Simulation summary

With r²SCAN+rVV10, we obtain for the CuZn(110)/ZnO(11−20) interface an interface spacing of 2.12 Å.

Calculations on Ir(111) on LaAlO3(10−14) (rhombohedral perovskite structure) with r²SCAN+rVV10 yield an interface spacing of 2.02 Å.

Calculations on the Au(111)/ZrSiO4(101) interface with r²SCAN+rVV10 yield an interface spacing of 2.56 Å.

With r²SCAN+rVV10, we obtain for the Pt(001)/SrMoO4(112) interface an interface spacing of 1.32 Å.

With r²SCAN+rVV10, we obtain for the Pt(111)/PbF2(111) interface an interface spacing of 2.16 Å.

Calculations on Pd(111) on Li2SiO3(100) (lithium metasilicate structure) with r²SCAN+rVV10 yield an interface spacing of 2.29 Å.

With r²SCAN+rVV10, we obtain for the Au(111)/LaAlO3(10−14) interface an interface spacing of 2.23 Å.

Calculations on the Na(110)/TiO2-terminated SrTiO3(001) interface with r²SCAN+rVV10 yield an interface spacing of 1.65 Å.

With r²SCAN+rVV10, we obtain for the Rh(001)/Zr-terminated SrZrO3(101) interface an interface spacing of 2.03 Å.

Calculations on the Li(110)/NiSi(111) interface with r²SCAN+rVV10 yield an interface spacing of 1.19 Å.

With r²SCAN+rVV10, we obtain for the Co(0001)/BaO-terminated BaSnO3(001) interface (remark: the interface didn't stay intact) an interface spacing of 1.25 Å.

Calculations on Cu(111) on HfO2(110) (polar orthorhombic hafnia structure) with r²SCAN+rVV10 yield an interface spacing of 2.06 Å.